α-cristobalite SiO2(101) with 4.9 single silanols per nm², surface O atom (bonded to H and Si, and to Hf of the adsorbate; level with the adsorbate-free surface's top heavy atom) beside the adsorbed product of the step Hf-O-H* + Zr(NMe2)4 → Hf-O-Zr(NMe2)3* + HNMe2 (earlier: HfCl4 binds at O-H and loses Cl as HCl, then H2O replaces the grafted group's Cl with OH, releasing HCl (three times)), coverage 0.61 per nm²
functional: r2SCAN ΔSCF on r2SCAN+rVV10 geometries
remark: its lab check passed, but had no case like this; the product may have lower forms
EB(O 1s) (adsorbate-free surface E_vac = 0, calibrated to one experimental line): 539.42 eV
EB(O 1s) − EB(substrate O 1s): 1.44 eV
initial-state contribution to the substrate-referenced oxygen 1s binding-energy shift: 1.30 eV
O 1s final-state shift vs. the substrate line: 0.14 eV

aminated m-HfO2(001) with 3.8 bridging NH2/nm² and 3.8 bridging OH/nm²
functional: PBEsol ΔSCF on r2SCAN+rVV10 geometries
remark: its lab check passed, but had no case like this; the surface is metastable, as it has a lower form
O 1s core-level binding energy of an interior atom about 5 Å below the surface (relative to vacuum, calibrated against one experimental peak): 534.81 eV

hydroxylated α-Al2O3(0001) termination with 15.3 μ-OH/nm², surface O atom (bonded to H and Al, and to Mo of the adsorbate; donating 2 H bonds to O; 0.7 Å above the adsorbate-free surface's top heavy atom) beside intact adsorbed MoOCl4, adsorbate coverage of 0.73 per nm²
functional: HSE06 ΔSCF on r2SCAN+rVV10 geometries
remark: its lab check passed, but had no case like this; a bond of the surface opens; less sure, as electrons probably drifted into a level that the hole pulls down
EB(O 1s) (adsorbate-free surface E_vac = 0, calibrated to one experimental line): 535.98 eV
EB(O 1s) − EB(substrate O 1s): 1.82 eV